First-principles data

Within B2GP-PLYP-D3(BJ)//ωB97X-D3(BJ), the gas-phase dissociative ionization e⁻ + ZnEt2(NHMe2) → ZnEt(NHMe2) + C2H5⁺ + 2 e⁻ (remark: not checked against measurements) is found to have a thermochemical threshold at 0 K of 10.94 eV. Within r2SCAN, an iron interstitial defect in 4H-SiC (spin state with total moment 2 μB for defect charge +2 and 3 μB for defect charge +1, metastable form of the defect at charge +2) (remark: a lower electronic state was found; such values missed their lab check) is found to have a FWHM at 0 K of the luminescence from electron capture by a centre of charge +2 of 0.36 eV. A monovacancy complexed with a hydrogen interstitial defect in diamond (C) (charge -1, spin 1, about C3v symmetry, nucleus: C with 4 C at 1.54 to 1.55 Å, 2.44 Å from the atom with the most spin, mean of 6 alike) was studied in r2SCAN on HSE06 geometries (remark: in a test radical the isotropic part was over 25% off the all-electron value), where its isotropic ¹³C hyperfine coupling constant equals 15.8 MHz and its ¹³C anisotropic hyperfine parameter b (A∥ = a + 2b) equals 2.09 MHz. Cobalt diffusion by exchange with a vacancy in AlRu [Pm$\bar{3}$m, cubic] (Ru-site substitutional–vacancy pair, vacancy also on the Ru site) was studied in RPBE on r2SCAN geometries (remark: the same calculation in r2SCAN missed its lab check; an upper bound), where its extrinsic diffusion activation energy (fixed vacancy concentration) equals 2.06 eV. Within r2SCAN+rVV10, the removal of one surface atom as RuF4(g) on initially bare Ru(0001), after adsorbing 5.3 F per nm² (0.76 nm² cell) (remark: not checked against measurements; an upper bound) is found to have a removal energy at the easiest site found, with any ligands taken from the surface of 7.29 eV. CHOH* dissociation to COH* + H* over the Ru/Si-terminated CsCl-type RuSi(110) slab was studied in RPBE//rev-vdW-DF2, where its E$_{a}$ from the adsorbed reactant equals 0.87 eV. a free-standing (011) film of 10 cation layers cut from polar orthorhombic (Pca21) Hf0.5Zr0.5O2 (polar axis c, Hf and Zr in alternate planes, bare) was studied in r2SCAN on r2SCAN+rVV10 geometries (remark: not checked against measurements; includes the effect of the field from its faces' net charge; it may have no barrier to the lower form; only metastable), where its slab energy in excess of the bulk crystal divided by the total area of both surfaces equals 1.955 J/m² and its total energy relative to the bulk m-phase (P21/c) equals 512.0 meV per cation. The reaction O-H* + Hf(MeCp)2Me(OMe) → O-Hf(MeCp)2Me* + MeOH (Hf(MeCp)2Me(OMe) = methoxo(methyl)bis(methylcyclopentadienyl)hafnium) on Cu$_{2}$O(100) with a bridging OH density of 5.6 nm⁻², as a model of the native oxide on Cu (surface cell area 1.43 nm²) was studied in r2SCAN+rVV10 (remark: not checked against measurements), where its reaction energy from the separated reactants to the adsorbed products equals -0.99 eV, its reaction energy from the separated reactants to the separated products equals -0.63 eV and its E$_{des}$ of the gaseous product equals 0.36 eV. the gas-phase reaction Mo(OEt)6 → Mo(OH)(OEt)5 + C2H4 was studied in ωB97M-V//PBE0-D3(BJ) (remark: not checked against measurements), where its enthalpy of activation at 298 K (one step) equals 250.8 kJ mol⁻¹, its ΔG‡ (298 K, 1 bar), one step equals 248 kJ mol⁻¹, its ΔG‡ (500 K, 1 bar), one step equals 247 kJ mol⁻¹ and its ΔG‡ (700 K, 1 bar), one step equals 245 kJ mol⁻¹. An In atom (bonded to 5 O; 3.25 Å from the defect) at interstitial H (charge -1; as H on metal; nearest metals In at 1.8 Å, Ga at 1.9 Å, In at 2.8 Å, In at 3.0 Å and In at 3.2 Å) in a-In–Ga–Zn–O with cation ratio In:Ga:Zn = 3:1:1 was studied in LAK on r2SCAN geometries (remark: such values missed their lab check, which had only other elements; a learned potential made the glass; usually not the lowest form at this charge), where its ¹¹⁵In nuclear quadrupole coupling constant (C_Q) equals 131 MHz. the reaction Ta(N(CH3)2)2(NH3)* → Ta(HN(CH3)2)(N(CH3)2)(NH2)* on N-terminated ε-TaN(10-11) was studied in harmonic transition-state theory on rev-vdW-DF2 (remark: this method missed its lab check on barriers), where its decadic logarithm of the forward rate coefficient in s⁻¹ at 200 °C equals 1.6, its decadic logarithm of the forward rate coefficient in s⁻¹ at 300 °C equals 3.8, its decadic logarithm of the forward rate coefficient in s⁻¹ at 400 °C equals 5.3 and its log₁₀ of the backward rate constant k$_{b}$ (s⁻¹) at 300 °C equals 3.6. [Zn(H$_{2}$O)$_{6}$]²⁺ + C$_{2}$H$_{4}$NO$_{2}$⁻ = [Zn(C$_{2}$H$_{4}$NO$_{2}$)(H$_{2}$O)$_{4}$]⁺ + 2 H$_{2}$O (aqueous) (ligand, in any protonation state: glycinate) was studied in DLPNO-CCSD(T)/CBS//B3LYP-D4 plus ωB97M-V/SMD solvation with no outer waters (remark: the same calculation in ωB97M-V/SMD missed its lab check; the method's mean absolute error on like measurements is 9.5 log units), where its common logarithm of the equilibrium binding constant at 25 °C equals 13.8.